## amorphous SiO2 surface bearing 1.4 free OH groups per square nanometer, etch step (*O)3SiF + HF(g) + NH3(g) → (*O)2SiF2 + *OH + NH3(g) (HF breaking the Si-O back bond, with NH3 as the proton's relay), fourfold-coordinated Si, initially 1.58 Å from F and 1.62/1.64/1.66 Å from its O neighbors, 1.66 Å bond dissociates, 1.45 nm² simulation cell
r2SCAN+rVV10 results
remark: one patch of a glass that a learned potential made; one site of one small amorphous model; the saddle covers only a later part of the step; the surface is metastable, as it has a lower form; so low a frequency is only rough
lower bound on the transition state's imaginary frequency: 70 cm-1

## a free-standing (100) film of 6 cation layers cut from antipolar orthorhombic (Pbca) HfO2, indexed on a 10.0 × 5.2 × 5.0 Å cell, with 2 NH3 taken up on each face per 26 Å² cell
r2SCAN+rVV10 results
remark: the same calculation in HSE06 missed its lab check; sensitive to the arrangement of H; the k-mesh can miss a band edge
ionisation energy (from the bulk band edge, mean of both faces): 4.63 eV